Calculated properties

Calculations on Si: silicon with 2 Si added, in charge state +2, structure 8f63bf with PBEsol yield a total energy change from the initial state of -0.66 eV.